Simulation summary

Task: estimate the r2SCAN shifted to the HSE06 gap result for Ca2ZnAs2 [#36].
Answer: real part of the refractive index for E ∥ a at 589 nm 3.53, RI at 589 nm (along b) 3.59 and refractive index n in the crystallographic c direction at λ = 589 nm 3.46

Task: estimate the r2SCAN shifted to the HSE06 gap result for K2AcReN4 [#82].
Answer: refractive index at 589 nm (E ⊥ c) 2.37 and refractive index n in the crystallographic c direction at λ = 589 nm 2.29

Task: estimate the r2SCAN+U+rVV10 shifted to the HSE06 gap result for CdMnI4 [#12].
Answer: RI (589 nm, ⊥ bc plane) 2.27, RI at 589 nm (along b) 2.32 and refractive index n in the crystallographic c direction at λ = 589 nm 2.33

Task: estimate the r2SCAN+rVV10 shifted to the HSE06 gap result for La6IrBr10 [#2].
Answer: refractive index for 589 nm light polarised at an angle of 11° to the a-axis 1.71, RI at 589 nm (vibration direction 26° from b) 1.86 and n(589 nm) at 49° from c 2.16

Task: estimate the r2SCAN shifted to the HSE06 gap result for CsCuMgF6 [Imma].
Answer: real part of the refractive index for E ∥ a at 589 nm 1.62, RI at 589 nm (along b) 1.69 and refractive index n in the crystallographic c direction at λ = 589 nm 1.61

Q: What does r2SCAN+rVV10 shifted to the HSE06 gap give for C3H14N2O11S2U [#2]?
A: The RI at 589 nm (vibration direction 17° from b) is 1.64, the n(589 nm) at 22° from c is 1.67 and the refractive index for 589 nm light polarised at an angle of 37° to the a-axis is 1.71.

Task: estimate the r2SCAN shifted to the HSE06 gap result for BaSiF [#166].
Answer: refractive index at 589 nm (E ⊥ c) 3.61 and refractive index n in the crystallographic c direction at λ = 589 nm 3.38

Task: estimate the r2SCAN shifted to the HSE06 gap result for YBi2O4At [#123].
Answer: refractive index at 589 nm (E ⊥ c) 2.91 and refractive index n in the crystallographic c direction at λ = 589 nm 2.65

Q: What does r2SCAN shifted to the HSE06 gap give for NaPaP2 [#166]?
A: The refractive index at 589 nm (E ⊥ c) is 4.95 and the refractive index n in the crystallographic c direction at λ = 589 nm is 3.88.

Task: estimate the r2SCAN+rVV10 shifted to the HSE06 gap result for C18H17FN2O [#2].
Answer: refractive index for 589 nm light polarised at an angle of 31° to the a-axis 1.63, RI at 589 nm (vibration direction 23° from b) 1.92 and n(589 nm) at 48° from c 2.00

Task: estimate the r2SCAN shifted to the HSE06 gap result for Na6SnO5 [#107].
Answer: refractive index at 589 nm (E ⊥ c) 1.73 and refractive index n in the crystallographic c direction at λ = 589 nm 1.71

Task: estimate the r2SCAN+rVV10 shifted to the HSE06 gap result for C16H11NO2 [#2].
Answer: n(589 nm) at 38° from c 1.62, refractive index for 589 nm light polarised at an angle of 40° to the a-axis 2.12 and RI at 589 nm (vibration direction 49° from b) 2.23

Q: What does r2SCAN shifted to the HSE06 gap give for Rb2CmF6 [#189]?
A: The refractive index at 589 nm (E ⊥ c) is 1.48 and the refractive index n in the crystallographic c direction at λ = 589 nm is 1.17.

Q: What does r2SCAN+rVV10 shifted to the HSE06 gap give for C6H6BrCdNO3 [P-1]?
A: The RI at 589 nm (almost normal to the bc plane) is 1.59, the n(589 nm) at 40° from c is 1.83 and the RI at 589 nm (vibration direction 23° from b) is 1.87.

Task: estimate the r2SCAN shifted to the HSE06 gap + SOC result for BaPb2Cl6 [#162].
Answer: refractive index at 589 nm (E ⊥ c) 1.96 and refractive index n in the crystallographic c direction at λ = 589 nm 1.91

Q: What does r2SCAN shifted to the HSE06 gap give for CuInZrSeS2 [Cmcm]?
A: The real part of the refractive index for E ∥ a at 589 nm is 3.87, the RI at 589 nm (along b) is 3.40 and the refractive index n in the crystallographic c direction at λ = 589 nm is 4.21.